DFT results

| crystal | system | functional | remark | kL (300 K, defect conc. 1e21 cm⁻³) [W m-1 K-1] |
|---|---|---|---|---|
| 4H-SiC | Cr atom occupying a C lattice site, polytype 4H, Cr relaxed away from the quasi-cubic C position, resembling a vacancy–interstitial pair, defect charge +1, 3 unpaired electrons, phonon scattering by carriers excluded, mean over directions | PBEsol (partly with r2SCAN force constants) + T-matrix and Boltzmann transport | the same calculation in r2SCAN missed its lab check on dopants that give free carriers; the defect's scattering is probably a little low; leaves out scattering by the defect's spin or reorientation; rough, as it's largely extrapolated to long waves; from a small supercell, whose images affect the defect strongly | 49.1 |